Relaxed structures from a DFT study of interstitial H near the interface of Hf0.5Zr0.5O2/SiO2 on Si(001)

They can include metastable forms and reference structures, such as a clean host or a free molecule. Learned potentials proposed many of the starting structures, and made any amorphous part.

A periodic cell (H5Hf17O130Si122Zr16, charge +1), relaxed in r2SCAN:
290
Lattice="10.8885 0 0 0 10.8885 0 1.0861 -0.355 38.0228" pbc="T T T"
O 2.858 2.713 0.118
O 8.325 8.093 0.191
Si 4.03 3.844 0.291
Si 9.459 9.257 0.282
Si 1.594 1.72 0.406
Si 2.005 7.037 0.389
Si 4.108 9.37 0.422
Si 7.205 6.955 0.504
Si 7.509 1.786 0.576
Si 9.181 3.56 0.606
Si 2.825 0.034 1.609
Si 0.241 8.13 1.552
Si 8.475 0.003 1.723
Si 5.67 2.764 1.656
Si 3.024 5.443 1.728
Si 5.634 8.174 1.748
Si 0.103 2.742 1.85
Si 8.309 5.364 1.801
Si 4.269 1.355 2.977
Si 9.786 6.77 3.004
Si 1.533 9.511 3.003
Si 1.56 4.131 3.076
Si 4.345 6.779 3.134
Si 7.033 9.548 3.055
Si 9.786 1.272 3.196
Si 6.928 4.08 3.164
Si 5.625 0 4.388
Si 2.928 2.71 4.382
Si 8.349 2.679 4.445
Si 0.213 5.461 4.446
Si 8.403 8.139 4.375
Si 2.913 8.163 4.39
Si 5.645 5.439 4.541
Si 0.255 10.81 4.498
Si 1.607 1.341 5.795
Si 6.981 1.331 5.787
Si 4.252 4.049 5.809
Si 9.733 4.06 5.782
Si 1.569 6.814 5.787
Si 7.059 6.806 5.812
Si 4.285 9.512 5.77
Si 9.735 9.466 5.802
Si 8.359 -0.039 7.12
Si 0.212 2.693 7.14
Si 5.637 2.694 7.147
Si 2.906 5.435 7.142
Si 5.66 8.157 7.145
Si 2.949 -0.017 7.167
Si 8.391 5.415 7.171
Si 0.204 8.123 7.17
Si 4.314 1.341 8.533
Si 9.716 1.321 8.483
Si 7.003 4.043 8.508
Si 1.561 4.075 8.504
Si 4.293 6.769 8.498
Si 9.746 6.767 8.546
Si 1.568 9.491 8.508
Si 7.026 9.509 8.515
Si 11.055 -0.06 9.841
Si 5.691 -0.014 9.881
Si 2.952 2.74 9.851
Si 8.35 2.663 9.864
Si 5.644 5.4 9.867
Si 11.093 5.396 9.9
Si 2.946 8.136 9.863
Si 8.368 8.134 9.885
Si 1.558 1.337 11.095
Si 9.689 4.027 11.22
Si 1.584 6.772 11.229
Si 6.991 6.764 11.224
Si 4.346 9.492 11.203
Si 7.027 1.319 11.302
Si 4.319 4.055 11.286
Si 9.704 9.494 11.277
Si 2.96 0.035 12.419
Si 11.069 2.605 12.477
Si 8.324 5.396 12.585
Si 2.962 5.46 12.615
Si 5.679 8.132 12.62
Si 11.102 8.122 12.586
Si 8.33 -0.081 12.708
Si 5.677 2.683 12.683
Si 1.547 3.992 13.759
Si 1.663 9.547 13.763
Si 4.279 1.256 13.949
Si 9.719 6.751 13.923
Si 9.78 1.266 13.969
Si 4.267 6.861 14.035
Si 7.008 4.07 14.074
Si 6.989 9.433 14.144
Si 2.638 2.452 15.11
Si 10.933 5.14 15.086
Si 0.565 0.12 15.194
Si 8.732 2.919 15.232
Si 3.29 8.693 15.206
Si 5.836 5.728 15.348
Si 5.089 10.336 15.252
Si 8.219 7.795 15.422
O 1.56 1.339 15.63
O 9.854 4.036 15.724
O 7.049 6.725 15.823
H 0.834 5.796 16.154
O 3.081 3.168 16.509
O 8.187 2.161 16.586
O 11.269 10.208 16.628
H 5.365 -0.132 16.657
O 5.038 5.398 16.746
O 2.5 8.51 16.675
O 8.951 8.113 16.878
Si 1.357 9.276 17.539
O 6.486 3.615 17.89
O 10.012 5.905 17.933
Si 7.839 2.748 18.047
Si 2.55 3.317 18.023
O 1.05 3.984 18.066
Si 5.271 4.649 18.148
Si 9.792 7.496 18.113
O 11.233 8.226 18.265
O 9.206 3.487 18.567
Si 10.488 4.51 18.616
O 3.817 4.119 18.698
O 2.154 10.133 18.683
O 2.423 1.889 18.764
O 7.354 1.604 19.066
O 5.891 5.605 19.312
O 8.95 7.708 19.528
Si 2.08 0.574 19.607
O 6.34 10.156 19.954
O 8.907 -0.112 20.106
O 11.393 0.65 20.087
Si 7.395 0.496 20.21
O 10.748 4.814 20.186
Si 6.364 5.341 20.832
Si 10.283 -0.178 20.88
O 2.965 0.545 20.957
Si 9.18 8.088 21.07
O 10.497 9.075 21.137
O 7.849 4.798 21.182
Hf 5.899 8.923 21.39
H 10.989 2.414 21.5
O 5.303 4.289 21.507
O 6.327 6.838 21.493
O 7.227 1.063 21.703
O 3.215 5.846 21.72
Zr 9.794 4.687 21.849
O 4.048 8.345 21.923
O 7.91 8.749 21.908
O 10.276 2.673 22.1
O 9.463 6.841 22.085
O 2.896 3.204 22.223
Si 3.897 4.468 22.248
O 1.464 7.767 22.257
Si 2.952 7.266 22.439
O 10.425 0.133 22.463
O 5.252 10.439 22.649
Hf 3.216 1.099 22.843
O 11.383 5.011 23.181
Zr 7.625 6.765 23.326
Zr 11.541 9.294 23.294
O 2.459 10.039 23.385
Hf 6.595 0.922 23.597
O 1.527 1.812 23.63
O 4.948 2.066 23.629
O 6.5 5.158 23.831
O 3.837 4.702 23.897
O 8.899 5.003 23.932
Hf 10.389 1.603 23.99
O 8.399 2.106 23.986
O 5.886 7.74 24.022
O 3.328 7.296 24.103
Hf 1.836 3.865 24.181
Zr 4.417 9.289 24.217
Zr 10.456 6.09 24.832
O 8.739 7.555 24.821
O 11.479 7.914 24.796
O 10.729 -0.191 24.858
O 6.29 10.216 24.91
Zr 7.528 3.723 25.04
Hf 5.055 6.028 25.007
O 3.74 0.396 25.081
O 11.001 3.158 25.258
O 1.42 5.528 25.547
O 6.618 1.747 25.594
Zr 4.577 2.292 25.816
O 2.704 3.046 25.883
O 5.607 4.115 25.91
Hf 2.182 7.362 26.119
O 3.74 8.832 26.124
O 6.724 6.351 26.341
O 3.808 6.107 26.563
O 8.648 9.819 26.587
O 9.777 6.055 26.682
Zr 6.836 -0.191 26.826
O 1.492 0.857 26.948
O 8.017 3.812 26.943
Hf 8.313 7.659 26.854
Hf 10.55 10.503 26.89
O 1.296 9.179 26.969
Zr 3.035 10.533 27.02
O 9.954 1.544 27.093
Hf 0.933 2.792 27.197
O 4.753 0.904 27.391
O 6.544 8.84 27.624
Zr 6.517 4.983 27.924
O 1.932 6.922 28.136
O 9.97 7.979 28.122
O 7.323 1.186 28.242
O 10.41 3.992 28.255
O 4.936 3.655 28.393
O 2.282 3.775 28.364
Hf 8.902 2.569 28.47
Zr 3.376 5.496 28.565
O 8.015 6.247 28.605
Hf 9.945 5.915 28.858
O 5.228 6.424 28.919
O 2.782 9.771 28.984
O 10.615 10.39 28.957
Zr 0.83 8.56 29.093
Zr 5.638 1.926 29.271
O 0.89 1.926 29.422
O 7.306 3.528 29.459
Hf 5.794 8.357 29.469
O 5.451 10.509 29.71
O 3.747 1.542 29.931
O 11.083 6.962 30.208
Hf 2.348 2.978 30.281
O 9.253 1.932 30.353
O 2.929 5.095 30.44
O 7.391 8.211 30.467
Hf 3.664 10.41 30.615
Zr 10.889 0.538 30.696
O 9.545 4.729 30.799
O 4.438 8.509 30.968
O 11.763 9.4 31.003
O 5.831 2.578 31.31
Zr 7.916 3.297 31.503
O 1.982 0.904 31.664
O 1.037 3.722 31.712
Si 10.569 4.545 32.032
Si 7.71 8.44 32.036
O 7.074 5.006 32.149
O 3.478 3.378 32.162
O 2.399 7.242 32.329
O 9.172 7.883 32.302
Hf 11.161 7.899 32.264
O 9.87 0.172 32.394
O 7.464 9.997 32.366
Si 4.829 2.631 32.601
Zr 2.512 5.204 32.569
O 7.765 1.741 32.71
O 11.219 5.846 32.719
O 3.21 9.866 32.761
O 4.289 1.124 32.936
O 6.498 7.645 32.867
Si 8.383 0.287 33.018
O 4.73 5.984 33.04
Si 2.762 0.508 33.065
O 9.745 3.625 33.127
Hf 4.055 7.983 33.053
Si 6.378 5.989 33.195
O 5.435 3.347 33.93
O 11.193 8.755 34.038
O 1.932 0.806 34.377
O 2.433 5.237 34.516
O 8.223 0.086 34.629
O 7.187 5.862 34.598
Si 9.976 3.458 34.799
O 3.404 7.649 34.898
O 11.504 2.902 35.123
O 8.78 2.525 35.313
O 9.638 4.933 35.349
O 9.254 7.487 35.328
O 3.478 2.57 35.389
Si 1.951 1.978 35.517
Si 5.105 2.828 35.466
Si 2.438 6.49 35.548
Si 10.745 8.166 35.47
O 6.187 1.599 35.604
Si 8.488 6.078 35.567
Si 7.797 1.267 35.651
O 11.816 7.005 35.819
O 5.431 3.831 36.706
O 10.802 9.244 36.706
O 1.863 1.281 36.973
O 2.868 5.901 36.994
O 8.157 0.802 37.14
O 7.87 5.992 37.062
H 5.846 9.582 37.233
H 10.74 3.619 37.29
O 4.111 7.879 37.965

A periodic cell (H5Hf17O130Si122Zr16, charge -1), relaxed in r2SCAN:
290
Lattice="10.8885 0 0 0 10.8885 0 1.0861 -0.355 38.0228" pbc="T T T"
O 2.869 2.74 0.161
O 8.331 8.126 0.214
Si 4.047 3.868 0.281
Si 9.477 9.28 0.253
Si 1.605 1.741 0.415
Si 2.021 7.057 0.368
Si 4.123 9.4 0.418
Si 7.217 6.978 0.494
Si 7.525 1.81 0.565
Si 9.2 3.589 0.602
Si 0.259 8.158 1.534
Si 2.843 0.063 1.613
Si 8.503 0.032 1.71
Si 5.691 2.796 1.651
Si 3.045 5.475 1.718
Si 5.65 8.204 1.743
Si 8.326 5.394 1.797
Si 0.117 2.774 1.854
Si 4.289 1.39 2.974
Si 9.803 6.806 2.994
Si 1.546 9.539 2.995
Si 7.052 9.584 3.043
Si 1.578 4.168 3.069
Si 4.358 6.814 3.128
Si 9.799 1.304 3.194
Si 6.943 4.114 3.159
Si 5.646 0.037 4.382
Si 2.945 2.749 4.375
Si 8.364 2.715 4.441
Si 0.231 5.5 4.439
Si 2.927 8.199 4.386
Si 8.421 8.176 4.367
Si 5.661 5.478 4.535
Si 0.273 10.845 4.492
Si 1.623 1.381 5.788
Si 6.996 1.372 5.784
Si 4.267 4.091 5.803
Si 9.749 4.101 5.775
Si 7.075 6.847 5.805
Si 1.584 6.854 5.784
Si 9.751 9.507 5.796
Si 4.301 9.552 5.763
Si 8.377 0.005 7.116
Si 0.229 2.736 7.134
Si 5.651 2.738 7.141
Si 2.925 5.481 7.138
Si 5.677 8.2 7.139
Si 2.967 0.027 7.161
Si 8.408 5.458 7.165
Si 0.221 8.167 7.166
Si 4.329 1.387 8.528
Si 9.732 1.369 8.48
Si 1.576 4.123 8.496
Si 7.014 4.091 8.501
Si 4.31 6.818 8.497
Si 9.76 6.814 8.541
Si 1.585 9.537 8.503
Si 7.042 9.556 8.509
Si 11.072 -0.013 9.836
Si 2.968 2.791 9.843
Si 5.708 0.033 9.876
Si 8.361 2.713 9.857
Si 11.111 5.448 9.893
Si 5.663 5.453 9.867
Si 2.966 8.189 9.863
Si 8.383 8.184 9.882
Si 1.577 1.388 11.084
Si 9.696 4.087 11.206
Si 1.6 6.827 11.224
Si 7.005 6.823 11.229
Si 4.367 9.545 11.209
Si 7.04 1.367 11.297
Si 4.331 4.111 11.28
Si 9.72 9.543 11.274
Si 2.981 0.096 12.417
Si 11.073 2.659 12.447
Si 2.979 5.521 12.612
Si 8.35 5.465 12.586
Si 5.696 8.188 12.639
Si 11.124 8.179 12.587
Si 8.344 -0.034 12.706
Si 5.689 2.736 12.671
Si 1.543 4.049 13.719
Si 1.682 9.612 13.756
Si 9.798 1.325 13.945
Si 9.748 6.817 13.939
Si 4.292 1.322 13.952
Si 7.02 4.131 14.046
Si 4.271 6.923 14.053
Si 7.017 9.485 14.167
Si 2.632 2.531 15.087
Si 10.954 5.188 15.088
Si 0.573 0.181 15.186
Si 8.735 2.974 15.199
Si 3.295 8.772 15.227
Si 5.852 5.773 15.342
Si 5.109 10.404 15.255
Si 8.259 7.845 15.469
O 1.577 1.397 15.609
O 9.857 4.087 15.672
O 7.071 6.771 15.775
H 0.86 5.812 16.168
O 3.033 3.354 16.423
O 8.17 2.203 16.516
O 11.235 10.246 16.585
H 5.385 -0.057 16.655
O 5.093 5.444 16.743
O 2.507 8.63 16.683
O 8.951 8.1 16.936
Si 1.319 9.35 17.557
O 6.487 3.609 17.868
Si 7.85 2.743 18.017
Si 2.579 3.384 17.984
O 10.049 5.911 17.985
O 1.063 3.987 18.12
Si 5.304 4.676 18.151
Si 9.808 7.502 18.198
O 11.253 8.235 18.226
O 9.223 3.48 18.495
O 2.662 1.888 18.558
O 3.825 4.204 18.648
Si 10.492 4.505 18.692
O 2.038 10.238 18.696
O 7.408 1.527 18.945
O 5.908 5.6 19.326
Si 2.086 0.745 19.539
O 9.007 7.746 19.599
O 11.444 1.188 19.86
O 6.612 10.117 19.954
Si 7.494 0.576 20.244
O 10.679 4.755 20.261
O 9.087 0.237 20.376
O 2.949 0.621 20.885
Si 6.355 5.226 20.851
Si 10.356 0.983 21.017
O 7.801 4.557 21.061
Si 9.227 8 21.199
Hf 6.007 8.837 21.313
O 5.277 4.167 21.477
O 6.351 6.697 21.541
O 10.44 8.934 21.504
O 7.062 1.293 21.61
O 3.294 5.786 21.713
O 10.011 2.38 21.815
Zr 9.653 4.433 21.887
O 4.154 8.275 21.918
O 7.889 8.598 21.994
O 9.334 6.608 22.066
O 2.838 3.183 22.21
O 1.563 7.674 22.208
O 10.982 0.253 22.326
Si 3.898 4.388 22.262
Si 3.044 7.209 22.422
O 5.559 10.254 22.626
Hf 3.108 1.087 22.819
Zr 0.701 9.251 23.128
O 11.257 4.806 23.177
O 2.596 9.99 23.246
Zr 7.602 6.744 23.379
Hf 6.798 0.881 23.543
O 4.883 1.906 23.604
H 8.619 0.084 23.685
O 1.482 1.824 23.674
O 6.441 5.098 23.83
Hf 10.285 1.477 23.91
O 8.393 2.413 23.875
O 3.834 4.603 23.914
O 8.837 5.046 23.98
O 3.369 7.22 24.09
O 5.89 7.679 24.134
Hf 1.798 3.804 24.189
Zr 4.456 9.263 24.156
O 11.515 7.871 24.724
Zr 10.459 6.088 24.767
O 8.765 7.569 24.836
O 10.808 10.648 24.831
Hf 5.031 5.972 25.022
O 6.144 10.247 24.994
O 3.61 0.349 25.097
Zr 7.517 3.773 25.082
O 10.963 3.042 25.274
O 6.685 1.745 25.529
O 1.398 5.483 25.5
Zr 4.583 2.223 25.661
O 2.704 2.986 25.896
O 5.565 4.065 25.992
Hf 2.165 7.344 26.071
O 3.717 8.787 26.082
O 6.753 6.275 26.345
O 9.784 6.023 26.646
O 3.777 6.079 26.578
O 8.659 9.792 26.573
Zr 6.86 -0.195 26.798
Hf 8.322 7.636 26.828
Hf 10.567 10.462 26.829
O 1.479 0.811 27.022
O 7.993 3.784 27.025
O 1.296 9.138 26.953
Zr 3.059 10.514 26.956
O 9.932 1.485 27.118
Hf 0.921 2.743 27.144
O 4.762 0.925 27.352
O 6.562 8.826 27.623
Zr 6.512 4.963 27.968
O 1.856 6.855 28.101
O 9.976 7.95 28.093
O 7.293 1.176 28.261
O 10.414 3.948 28.257
O 2.254 3.752 28.366
Hf 8.894 2.541 28.46
Zr 3.356 5.473 28.544
O 4.904 3.716 28.551
O 8.04 6.207 28.627
Hf 9.973 5.89 28.795
O 5.202 6.45 28.921
O 2.797 9.683 28.962
O 10.621 10.346 28.954
Zr 0.841 8.536 29.054
Zr 5.607 1.913 29.244
Hf 5.788 8.364 29.445
O 0.875 1.899 29.483
O 7.296 3.49 29.497
O 5.408 10.484 29.701
O 3.721 1.504 29.939
O 11.056 6.957 30.211
Hf 2.347 2.966 30.261
O 9.231 1.881 30.371
O 2.87 5.114 30.444
O 7.385 8.224 30.464
Hf 3.611 10.368 30.59
Zr 10.879 0.5 30.673
O 9.555 4.67 30.818
O 4.446 8.493 30.995
O 0.93 9.374 30.992
O 5.849 2.498 31.333
Zr 7.924 3.25 31.484
O 1.987 0.867 31.695
O 1.061 3.686 31.75
Si 10.585 4.51 32.038
Si 7.711 8.435 32.026
O 3.513 3.381 32.138
O 7.088 4.969 32.166
Hf 11.164 7.871 32.209
O 2.403 7.227 32.34
O 9.173 7.885 32.308
O 9.882 0.125 32.412
O 7.457 9.984 32.401
Zr 2.519 5.187 32.541
Si 4.839 2.609 32.601
O 11.226 5.825 32.714
O 7.797 1.732 32.77
O 3.235 9.85 32.801
O 6.514 7.623 32.867
Si 8.402 0.266 33.029
O 4.278 1.138 33.025
O 4.744 5.965 33.05
Hf 4.071 7.97 33.024
Si 2.769 0.486 33.083
O 9.778 3.605 33.164
Si 6.39 5.969 33.185
O 5.44 3.343 33.936
O 11.218 8.72 34.018
O 1.94 0.791 34.407
O 2.436 5.222 34.519
O 7.2 5.853 34.605
O 8.247 0.068 34.656
Si 9.994 3.451 34.812
O 3.426 7.645 34.907
O 11.517 2.896 35.173
O 9.275 7.478 35.346
O 8.808 2.519 35.363
O 3.491 2.566 35.438
O 9.649 4.921 35.385
Si 10.773 8.152 35.444
Si 1.965 1.968 35.525
Si 5.117 2.825 35.457
Si 2.458 6.484 35.525
Si 7.814 1.262 35.649
O 6.204 1.602 35.628
Si 8.501 6.072 35.559
O 11.84 7.005 35.853
O 5.444 3.834 36.706
O 10.814 9.247 36.686
O 1.877 1.28 36.999
O 2.896 5.908 36.992
O 7.88 6.009 37.067
O 8.156 0.8 37.156
H 5.86 9.617 37.233
H 10.783 3.666 37.304
O 4.125 7.91 37.973

A periodic cell (H5Hf17O130Si122Zr16, charge -1), relaxed in r2SCAN:
290
Lattice="10.8885 0 0 0 10.8885 0 1.0861 -0.355 38.0228" pbc="T T T"
O 2.856 2.737 0.166
O 8.318 8.123 0.22
Si 4.034 3.864 0.291
Si 9.464 9.277 0.263
Si 1.591 1.739 0.42
Si 2.006 7.053 0.378
Si 4.109 9.395 0.425
Si 7.204 6.975 0.502
Si 7.512 1.805 0.568
Si 9.186 3.585 0.608
Si 0.244 8.153 1.543
Si 2.828 0.058 1.617
Si 8.486 0.027 1.717
Si 5.677 2.788 1.656
Si 3.029 5.469 1.727
Si 5.636 8.199 1.749
Si 8.311 5.389 1.804
Si 0.102 2.768 1.86
Si 4.274 1.383 2.98
Si 9.788 6.8 3.002
Si 1.531 9.534 3.001
Si 1.562 4.162 3.076
Si 4.343 6.808 3.134
Si 7.037 9.578 3.051
Si 9.783 1.299 3.199
Si 6.928 4.107 3.164
Si 5.629 0.029 4.389
Si 2.929 2.741 4.382
Si 8.348 2.708 4.448
Si 0.214 5.492 4.447
Si 2.911 8.192 4.391
Si 8.405 8.169 4.374
Si 5.645 5.469 4.539
Si 0.257 10.838 4.496
Si 1.605 1.372 5.794
Si 6.98 1.364 5.79
Si 4.251 4.083 5.809
Si 9.732 4.093 5.782
Si 1.568 6.848 5.789
Si 7.057 6.838 5.81
Si 4.284 9.543 5.769
Si 9.736 9.5 5.801
Si 8.361 -0.003 7.121
Si 0.211 2.727 7.139
Si 5.634 2.73 7.147
Si 2.908 5.473 7.142
Si 5.658 8.189 7.145
Si 2.947 0.016 7.167
Si 8.389 5.449 7.171
Si 11.092 8.16 7.171
Si 4.31 1.377 8.531
Si 9.712 1.361 8.488
Si 1.558 4.114 8.498
Si 6.996 4.081 8.51
Si 4.293 6.806 8.504
Si 9.741 6.807 8.544
Si 1.566 9.527 8.512
Si 7.026 9.544 8.51
Si 11.05 -0.023 9.843
Si 2.95 2.783 9.844
Si 5.691 0.022 9.873
Si 8.342 2.705 9.869
Si 5.645 5.441 9.878
Si 11.09 5.438 9.892
Si 2.946 8.174 9.87
Si 8.361 8.172 9.887
Si 1.554 1.384 11.084
Si 9.678 4.085 11.214
Si 1.577 6.809 11.228
Si 6.99 6.809 11.241
Si 4.356 9.531 11.204
Si 7.015 1.354 11.302
Si 4.312 4.094 11.287
Si 9.694 9.533 11.279
Si 2.972 0.09 12.398
Si 11.054 2.657 12.453
Si 2.952 5.495 12.617
Si 8.335 5.455 12.607
Si 5.678 8.175 12.643
Si 11.098 8.164 12.584
Si 8.313 -0.045 12.712
Si 5.667 2.718 12.685
Si 1.526 4.025 13.747
Si 1.666 9.608 13.717
Si 9.764 1.328 13.937
Si 4.262 1.299 13.959
Si 9.733 6.815 13.962
Si 4.247 6.9 14.044
Si 7.002 4.109 14.061
Si 6.99 9.473 14.18
Si 0.534 0.163 15.136
Si 2.605 2.491 15.117
Si 10.94 5.181 15.105
Si 8.72 2.963 15.232
Si 3.25 8.742 15.199
Si 5.827 5.754 15.338
Si 5.068 10.375 15.26
Si 8.232 7.839 15.494
O 1.542 1.354 15.633
O 9.841 4.082 15.692
O 7.045 6.756 15.755
H 0.845 5.801 16.187
O 3.041 3.3 16.449
O 11.122 10.158 16.475
O 8.188 2.203 16.571
O 2.414 8.562 16.623
H 5.336 -0.085 16.662
O 5.085 5.431 16.746
O 8.87 8.074 16.988
Si 1.227 9.313 17.471
O 6.534 3.656 17.901
Si 2.617 3.359 18.02
O 10.027 5.903 18.005
Si 7.876 2.767 18.068
O 1.094 3.972 18.134
Si 5.326 4.703 18.172
Si 9.753 7.488 18.239
O 11.19 8.233 18.225
O 1.942 10.277 18.526
O 2.732 1.874 18.614
O 9.268 3.471 18.555
O 3.852 4.21 18.66
Si 10.531 4.511 18.701
O 7.407 1.58 19.025
O 5.926 5.662 19.321
Si 2.076 0.687 19.489
O 8.982 7.738 19.662
O 0.597 1.261 19.861
O 6.659 10.127 19.973
Si 7.55 0.578 20.277
O 10.76 4.821 20.258
O 9.153 0.284 20.371
O 2.876 0.257 20.804
Si 6.367 5.296 20.854
Si 10.408 1.05 21.024
O 7.846 4.66 21.071
Si 9.207 8.058 21.256
Hf 6.017 8.883 21.349
O 6.438 6.794 21.513
O 10.444 8.976 21.504
O 3.54 2.711 21.565
O 5.337 4.306 21.55
O 3.406 5.805 21.62
O 7.163 1.201 21.701
O 10.057 2.454 21.834
Zr 9.706 4.524 21.858
O 4.184 8.279 21.979
Si 3.771 4.246 22.111
O 7.895 8.716 22.073
O 9.334 6.676 22.15
O 1.598 7.673 22.171
O 11.043 0.305 22.322
H 2.188 4.132 22.382
Si 3.073 7.163 22.385
Hf 3.295 1.067 22.584
O 5.378 10.359 22.607
Zr 0.755 9.25 23.101
O 11.187 4.875 23.27
O 2.609 9.969 23.336
Zr 7.561 6.688 23.402
O 1.746 2.011 23.503
Hf 6.675 0.85 23.6
O 5.003 1.911 23.658
O 3.878 4.43 23.847
Hf 10.548 1.619 23.898
O 6.472 5.03 23.869
O 8.507 2.025 24.032
O 8.829 4.947 24.013
O 3.341 7.132 24.078
O 5.851 7.612 24.112
Zr 4.425 9.225 24.168
Hf 1.849 3.959 24.252
O 11.499 7.904 24.709
O 10.722 -0.149 24.783
Zr 10.4 6.13 24.785
O 8.714 7.547 24.854
O 6.285 10.149 24.919
Hf 4.994 5.875 24.974
Zr 7.542 3.637 25.07
O 3.736 0.309 25.165
O 11.066 3.026 25.297
O 6.655 1.678 25.599
O 1.344 5.537 25.564
Zr 4.535 2.221 25.694
O 2.717 3.029 25.975
O 5.606 4.022 25.994
Hf 2.158 7.353 26.071
O 3.721 8.759 26.094
O 6.694 6.303 26.358
O 3.76 6.021 26.556
O 8.652 9.803 26.585
O 9.751 6.042 26.673
Zr 6.847 -0.192 26.804
Hf 10.559 10.492 26.812
Hf 8.28 7.63 26.852
O 1.277 9.149 26.941
O 1.498 0.807 26.974
O 8.01 3.78 26.986
Zr 3.065 10.493 26.978
O 9.965 1.506 27.155
Hf 0.953 2.74 27.212
O 4.75 0.936 27.411
O 6.539 8.835 27.637
Zr 6.491 4.965 27.926
O 1.897 6.906 28.115
O 9.948 7.951 28.127
O 7.308 1.161 28.272
O 10.407 3.965 28.272
O 2.247 3.788 28.412
Hf 8.894 2.549 28.465
O 4.898 3.719 28.541
Zr 3.361 5.503 28.56
O 8.006 6.206 28.625
Hf 9.942 5.897 28.819
O 5.199 6.455 28.92
O 10.621 10.366 28.933
O 2.785 9.701 28.979
Zr 11.706 8.543 29.055
Zr 5.607 1.921 29.243
O 0.91 1.897 29.458
O 7.291 3.491 29.485
Hf 5.784 8.363 29.463
O 5.412 10.482 29.724
O 3.734 1.517 29.972
O 11.062 6.953 30.216
Hf 2.361 2.979 30.286
O 9.253 1.906 30.371
O 2.906 5.12 30.472
O 7.384 8.216 30.474
Hf 3.618 10.377 30.602
Zr 10.881 0.512 30.664
O 9.534 4.693 30.826
O 4.436 8.492 31.004
O 0.897 9.383 30.99
O 5.835 2.53 31.338
Zr 7.907 3.266 31.481
O 1.976 0.877 31.699
O 1.043 3.702 31.735
Si 10.57 4.523 32.04
Si 7.706 8.436 32.036
O 3.489 3.379 32.176
O 7.079 4.981 32.173
Hf 11.155 7.88 32.217
O 9.166 7.883 32.319
O 9.878 0.134 32.399
O 2.39 7.239 32.354
O 7.455 9.988 32.399
Zr 2.504 5.198 32.55
Si 4.83 2.617 32.612
O 11.215 5.832 32.723
O 7.79 1.737 32.752
O 3.222 9.857 32.803
O 6.506 7.632 32.879
Si 8.399 0.275 33.021
O 4.277 1.138 33.023
Hf 4.06 7.977 33.037
Si 2.762 0.495 33.086
O 4.735 5.974 33.062
O 9.769 3.613 33.165
Si 6.38 5.978 33.196
O 5.436 3.347 33.947
O 11.206 8.729 34.026
O 1.933 0.798 34.41
O 2.429 5.228 34.527
O 8.245 0.08 34.648
O 7.19 5.858 34.613
Si 9.986 3.458 34.813
O 3.416 7.651 34.919
O 11.509 2.902 35.173
O 8.797 2.528 35.361
O 3.484 2.567 35.443
O 9.643 4.928 35.388
O 9.264 7.483 35.353
Si 1.957 1.974 35.53
Si 5.11 2.826 35.466
Si 2.447 6.489 35.535
Si 10.762 8.157 35.451
Si 7.809 1.266 35.649
O 6.198 1.603 35.632
Si 8.492 6.076 35.566
O 11.83 7.011 35.857
O 5.436 3.833 36.717
O 10.801 9.249 36.695
O 1.864 1.284 37.001
O 2.881 5.907 36.999
O 7.871 6.006 37.072
O 8.154 0.799 37.153
H 5.846 9.611 37.239
H 10.767 3.659 37.309
O 4.111 7.905 37.981
